First-principles data

| crystal | space group | case | method | remark | result |
|---|---|---|---|---|---|
| Mo4Si5Ti2 | C2/c, no. 15 | neutral vacancy on the Mo sublattice (V_Mo) (8-fold site), 44-atom cell | GGA-PBEsol | doubtful: it relaxed to a cell whose proportions differ from the given one's by over 8% | N(E) within ~0.4 eV of E_F 0.608 states/eV per atom |
| CaCu6Mg6 | P6/mmm, no. 191 | neutral vacancy on the Mg sublattice (V_Mg) (15-fold site), 39-atom cell | HSE12 | - | N(E) within ~0.4 eV of E_F 0.346 states/eV per atom |
| MnAu8Cu2 | C2/m | - | GGA-PBEsol | - | N(E) within ~0.4 eV of E_F 0.317 states/eV per atom; electron spin polarization in an energy window around E_F -7.04 %; largest local spin magnetic moment μ_spin 4.023 μ_B |
| Ga5PtU | P4/mmm, no. 123 | - | HSE | not the ground state | N(E) within ~0.4 eV of E_F 0.311 states/eV per atom |